Simulation summary

Ba₄Ir₂O₉ [P321, No. 150]; r2SCAN meta-GGA; modulus of rigidity (G) 33 GPa; tensile modulus 89 GPa
PbSnO₄ [I-4, No. 82]; r2SCAN meta-GGA; enthalpy of formation -0.98 eV/atom
Li2Ca2P6O18·8H2O [P-1]; r²SCAN+rVV10; net magnetic moment μ 0.00 Bohr magnetons per atom
NaTa₃N₅ [Cmcm, No. 63]; PBEsol+DMFT at 600 K; spectral weight on magnetic ions normalised to the total at the poorer edge of the DMFT energy gap, assigned 0 if there is no gap or a broad band sets it 0.00 %
ZnTi3N2 [P63/mmc]; r2SCAN meta-GGA; B_0 176 GPa
O'3-sodium nickel dioxide [C2/m, No. 12], double counting: following, bands: pbesol, kelvin: 600; PBEsol+DMFT at 600 K; proportion of states on the magnetic ions at that gap's poorer edge 0.00 %
cubic dimagnesium germanide; r2SCAN meta-GGA; enthalpy of formation -0.35 eV/atom [observed: formation enthalpy = -115.2 kJ/mol (cubic, 298 K)]
SbP₃O₉ [Cc, No. 9]; HSE06 hybrid DFT; computed smallest valence-to-conduction band separation at the same k-point 6.12 eV